Computed values

wurtzite AlN with Sc on 8.33% of the cation sites, (0001) film at -2% biaxial strain, one quasi-random Al44Sc4N48 cell by r2SCAN+rVV10 (remark: this method missed its lab check) → basal-plane high-frequency permittivity ε<sub>∞</sub>,11, 3 ∥ c 4.36, ε∞ (E ∥ c) 4.59
wurtzite GaN with 41.7% Sc on the cation sublattice, (0001)-oriented film at +1% biaxial strain, single Ga<sub>28</sub>Sc<sub>20</sub>N<sub>48</sub> special quasirandom structure by PBEsol (remark: the same calculation in r2SCAN+rVV10 missed its lab check) → basal-plane high-frequency permittivity ε<sub>∞</sub>,11, 3 ∥ c 6.37, ε∞ (E ∥ c) 6.63
Mg and Hf co-doped wurtzite GaN (8.33% and 8.33% of cation sites, respectively), fully relaxed Ga<sub>40</sub>Mg<sub>4</sub>Hf<sub>4</sub>N<sub>48</sub> supercell, one special quasi-random structure by LDA (remark: the same calculation in r2SCAN+rVV10 missed its lab check) → basal-plane high-frequency permittivity ε<sub>∞</sub>,11, 3 ∥ c 5.84, ε∞ (E ∥ c) 6.05
wurtzite GaN with 8.33% Y on the cation sublattice, (0001)-oriented film at +2% biaxial strain, single Ga<sub>44</sub>Y<sub>4</sub>N<sub>48</sub> special quasirandom structure by r2SCAN (remark: the same calculation in r2SCAN+rVV10 missed its lab check) → basal-plane high-frequency permittivity ε<sub>∞</sub>,11, 3 ∥ c 5.74, ε∞ (E ∥ c) 5.75
wurtzite GaN with 16.7% La on the cation sublattice, fully relaxed Ga<sub>40</sub>La<sub>8</sub>N<sub>48</sub> supercell, one special quasi-random structure by r2SCAN (remark: the same calculation in r2SCAN+rVV10 missed its lab check) → basal-plane high-frequency permittivity ε<sub>∞</sub>,11, 3 ∥ c 6.19, ε∞ (E ∥ c) 6.27
wurtzite GaN with 33.3% La on the cation sublattice, (0001)-oriented film at +3% biaxial strain, single Ga<sub>32</sub>La<sub>16</sub>N<sub>48</sub> special quasirandom structure by LDA (remark: the same calculation in r2SCAN+rVV10 missed its lab check) → basal-plane high-frequency permittivity ε<sub>∞</sub>,11, 3 ∥ c 7.62, ε∞ (E ∥ c) 7.40
wurtzite ZnO with Ca on 16.7% of the cation sites, stress-free, one quasi-random Zn40Ca8O48 cell by r2SCAN (remark: the same calculation in r2SCAN+rVV10 missed its lab check) → basal-plane high-frequency permittivity ε<sub>∞</sub>,11, 3 ∥ c 4.02, ε∞ (E ∥ c) 4.06
wurtzite Al<sub>0.67</sub>Sc<sub>0.33</sub>N with 2.08% B on the cation sublattice, fully relaxed Al<sub>31</sub>Sc<sub>16</sub>BN<sub>48</sub> supercell, one special quasi-random structure by PBEsol (remark: the same calculation in r2SCAN+rVV10 missed its lab check) → basal-plane high-frequency permittivity ε<sub>∞</sub>,11, 3 ∥ c 5.44, ε∞ (E ∥ c) 5.77
wurtzite AlN with Mg on 25% of the cation sites and W on 8.33% of the cation sites, stress-free, one quasi-random Al32Mg12W4N48 cell by r2SCAN+rVV10 (remark: this method missed its lab check) → basal-plane high-frequency permittivity ε<sub>∞</sub>,11, 3 ∥ c 4.98, ε∞ (E ∥ c) 5.22
wurtzite AlN with Si on 2.08% of the cation sites and C on 2.08% of the anion sites, stress-free, one quasi-random Al47SiCN47 cell by r2SCAN+rVV10 (remark: this method missed its lab check) → basal-plane high-frequency permittivity ε<sub>∞</sub>,11, 3 ∥ c 4.24, ε∞ (E ∥ c) 4.43
Mg and Si co-doped wurtzite GaN (16.7% and 16.7% of cation sites, respectively), (0001)-oriented film at -2% biaxial strain, single Ga<sub>32</sub>Mg<sub>8</sub>Si<sub>8</sub>N<sub>48</sub> special quasirandom structure by r2SCAN (remark: the same calculation in r2SCAN+rVV10 missed its lab check) → basal-plane high-frequency permittivity ε<sub>∞</sub>,11, 3 ∥ c 4.91, ε∞ (E ∥ c) 5.19
wurtzite ZnO with 8.33% Cd on the cation sublattice, fully relaxed Zn<sub>44</sub>Cd<sub>4</sub>O<sub>48</sub> supercell, one special quasi-random structure by HSE06 (remark: the same calculation in r2SCAN+rVV10 missed its lab check) → basal-plane high-frequency permittivity ε<sub>∞</sub>,11, 3 ∥ c 3.81, ε∞ (E ∥ c) 3.86
Zn and Ge co-doped wurtzite AlN (8.33% and 8.33% of cation sites, respectively), fully relaxed Al<sub>40</sub>Zn<sub>4</sub>Ge<sub>4</sub>N<sub>48</sub> supercell, one special quasi-random structure by r2SCAN (remark: the same calculation in r2SCAN+rVV10 missed its lab check) → basal-plane high-frequency permittivity ε<sub>∞</sub>,11, 3 ∥ c 4.42, ε∞ (E ∥ c) 4.63
wurtzite Al<sub>0.75</sub>Sc<sub>0.25</sub>N with 8.33% Y on the cation sublattice, (0001)-oriented film at +1% biaxial strain, single Al<sub>32</sub>Sc<sub>12</sub>Y<sub>4</sub>N<sub>48</sub> special quasirandom structure by r2SCAN (remark: the same calculation in r2SCAN+rVV10 missed its lab check) → basal-plane high-frequency permittivity ε<sub>∞</sub>,11, 3 ∥ c 5.03, ε∞ (E ∥ c) 5.23
wurtzite GaN with In on 33.3% of the cation sites, (0001) film at -2% biaxial strain, one quasi-random Ga32In16N48 cell by LDA (remark: the same calculation in r2SCAN+rVV10 missed its lab check) → basal-plane high-frequency permittivity ε<sub>∞</sub>,11, 3 ∥ c 6.37, ε∞ (E ∥ c) 6.74
wurtzite AlN with 8.33% Yb on the cation sublattice, fully relaxed Al<sub>44</sub>Yb<sub>4</sub>N<sub>48</sub> supercell, one special quasi-random structure by PBEsol (remark: the same calculation in r2SCAN+rVV10 missed its lab check) → basal-plane high-frequency permittivity ε<sub>∞</sub>,11, 3 ∥ c 4.80, ε∞ (E ∥ c) 5.02
Zn and Ti co-doped wurtzite AlN (8.33% and 8.33% of cation sites, respectively), (0001)-oriented film at +1% biaxial strain, single Al<sub>40</sub>Zn<sub>4</sub>Ti<sub>4</sub>N<sub>48</sub> special quasirandom structure by LDA (remark: the same calculation in r2SCAN+rVV10 missed its lab check) → basal-plane high-frequency permittivity ε<sub>∞</sub>,11, 3 ∥ c 5.06, ε∞ (E ∥ c) 5.53
wurtzite AlN with O on 6.25% of the anion sites and compensating vacancies on 2.08% of the cation sites, (0001) film at -2% biaxial strain, Al47N45O3 cell by r2SCAN (remark: the same calculation in r2SCAN+rVV10 missed its lab check) → basal-plane high-frequency permittivity ε<sub>∞</sub>,11, 3 ∥ c 4.03, ε∞ (E ∥ c) 4.25
wurtzite AlN with 25% Sc on the cation sublattice, (0001)-oriented film at -2% biaxial strain, single Al<sub>36</sub>Sc<sub>12</sub>N<sub>48</sub> special quasirandom structure by r2SCAN+rVV10 (remark: this method missed its lab check) → basal-plane high-frequency permittivity ε<sub>∞</sub>,11, 3 ∥ c 4.77, ε∞ (E ∥ c) 4.98
wurtzite GaN with Gd on 50% of the cation sites, stress-free, one quasi-random Ga24Gd24N48 cell by HSE06 (remark: the same calculation in r2SCAN+rVV10 missed its lab check) → basal-plane high-frequency permittivity ε<sub>∞</sub>,11, 3 ∥ c 5.83, ε∞ (E ∥ c) 5.95
wurtzite Al<sub>0.67</sub>Sc<sub>0.33</sub>N with 4.17% B on the cation sublattice, fully relaxed Al<sub>30</sub>Sc<sub>16</sub>B<sub>2</sub>N<sub>48</sub> supercell, one special quasi-random structure by HSE06 (remark: the same calculation in r2SCAN+rVV10 missed its lab check) → basal-plane high-frequency permittivity ε<sub>∞</sub>,11, 3 ∥ c 4.79, ε∞ (E ∥ c) 5.03
w-Al<sub>0.75</sub>Sc<sub>0.25</sub>N:(Be,O) with Be substituting 8.33% of cations and O substituting 8.33% of anions, fully relaxed Al<sub>32</sub>Sc<sub>12</sub>Be<sub>4</sub>N<sub>44</sub>O<sub>4</sub> supercell, one special quasi-random structure by r2SCAN (remark: the same calculation in r2SCAN+rVV10 missed its lab check) → basal-plane high-frequency permittivity ε<sub>∞</sub>,11, 3 ∥ c 4.62, ε∞ (E ∥ c) 4.86
wz-AlN with Sc on 16.7% of all cation sites, added plane by plane to adjacent (0001) layers, Al<sub>40</sub>Sc<sub>8</sub>N<sub>48</sub> supercell, zero stress by LDA (remark: the same calculation in r2SCAN+rVV10 missed its lab check) → basal-plane high-frequency permittivity ε<sub>∞</sub>,11, 3 ∥ c 4.99, ε∞ (E ∥ c) 5.09
Zn and Sn co-doped wurtzite GaN (16.7% and 16.7% of cation sites, respectively), fully relaxed Ga<sub>32</sub>Zn<sub>8</sub>Sn<sub>8</sub>N<sub>48</sub> supercell, one special quasi-random structure by r2SCAN (remark: the same calculation in r2SCAN+rVV10 missed its lab check) → basal-plane high-frequency permittivity ε<sub>∞</sub>,11, 3 ∥ c 6.22, ε∞ (E ∥ c) 6.43
Mg and Sn co-doped wurtzite AlN (4.17% and 4.17% of cation sites, respectively), fully relaxed Al<sub>44</sub>Mg<sub>2</sub>Sn<sub>2</sub>N<sub>48</sub> supercell, one special quasi-random structure by r2SCAN (remark: the same calculation in r2SCAN+rVV10 missed its lab check) → basal-plane high-frequency permittivity ε<sub>∞</sub>,11, 3 ∥ c 4.29, ε∞ (E ∥ c) 4.49
Sr and Hf co-doped wurtzite AlN (8.33% and 8.33% of cation sites, respectively), fully relaxed Al<sub>40</sub>Sr<sub>4</sub>Hf<sub>4</sub>N<sub>48</sub> supercell, one special quasi-random structure by PBEsol (remark: the same calculation in r2SCAN+rVV10 missed its lab check) → basal-plane high-frequency permittivity ε<sub>∞</sub>,11, 3 ∥ c 5.14, ε∞ (E ∥ c) 5.39
Ga and Y co-doped wurtzite AlN (8.33% and 8.33% of cation sites, respectively), fully relaxed Al<sub>40</sub>Ga<sub>4</sub>Y<sub>4</sub>N<sub>48</sub> supercell, one special quasi-random structure by PBEsol (remark: the same calculation in r2SCAN+rVV10 missed its lab check) → basal-plane high-frequency permittivity ε<sub>∞</sub>,11, 3 ∥ c 4.98, ε∞ (E ∥ c) 5.14
wurtzite AlN with 16.7% Gd on the cation sublattice, (0001)-oriented film at -1% biaxial strain, single Al<sub>40</sub>Gd<sub>8</sub>N<sub>48</sub> special quasirandom structure by r2SCAN+rVV10 (remark: this method missed its lab check) → basal-plane high-frequency permittivity ε<sub>∞</sub>,11, 3 ∥ c 4.84, ε∞ (E ∥ c) 4.98
Mg and Ti co-doped wurtzite AlN (8.33% and 8.33% of cation sites, respectively), (0001)-oriented film at +3% biaxial strain, single Al<sub>40</sub>Mg<sub>4</sub>Ti<sub>4</sub>N<sub>48</sub> special quasirandom structure by r2SCAN+rVV10 (remark: this method missed its lab check) → basal-plane high-frequency permittivity ε<sub>∞</sub>,11, 3 ∥ c 4.67, ε∞ (E ∥ c) 4.99
wurtzite Al<sub>0.67</sub>Sc<sub>0.33</sub>N with 4.17% La on the cation sublattice, fully relaxed Al<sub>30</sub>Sc<sub>16</sub>La<sub>2</sub>N<sub>48</sub> supercell, one special quasi-random structure by LDA (remark: the same calculation in r2SCAN+rVV10 missed its lab check) → basal-plane high-frequency permittivity ε<sub>∞</sub>,11, 3 ∥ c 5.66, ε∞ (E ∥ c) 5.88
wurtzite AlN with Ca on 12.5% of the cation sites and Si on 12.5% of the cation sites, stress-free, one quasi-random Al36Ca6Si6N48 cell by LDA (remark: the same calculation in r2SCAN+rVV10 missed its lab check) → basal-plane high-frequency permittivity ε<sub>∞</sub>,11, 3 ∥ c 4.74, ε∞ (E ∥ c) 4.88
Zn and Ge co-doped wurtzite AlN (16.7% and 16.7% of cation sites, respectively), fully relaxed Al<sub>32</sub>Zn<sub>8</sub>Ge<sub>8</sub>N<sub>48</sub> supercell, one special quasi-random structure by LDA (remark: the same calculation in r2SCAN+rVV10 missed its lab check) → basal-plane high-frequency permittivity ε<sub>∞</sub>,11, 3 ∥ c 4.99, ε∞ (E ∥ c) 5.21